DFT results

compound & space group & case & method & remark & result \\
\hline
Ar at the (10-12)[1-210] symmetric tilt grain boundary in hcp Ru & - & one solute atom per 0.69 nm² & DFT-r2SCAN & only its sign was checked against measurements & Rice-Wang embrittlement energy per solute atom, signed negative for embrittlers and positive for cohesion enhancers, solute at its lowest-energy site on either fracture surface -7.52 eV; solute-induced change in work of separation, with the solute at its most stable site on either fracture surface -1.76 J m⁻² \\
monoclinic HfO2 & P21/c & Ti on Hf's site next to interstitial N, net spin 1 μB at charge 0 and 0 μB at charge -1 & DFT-r2SCAN & one charge is never the lowest (negative U); the host also self-traps holes; from an extrapolated curve; such barriers missed their lab check, and real ones can be far lower & hole capture barrier Eb (classical, CCD, initial charge state q = -1) 0.06 eV \\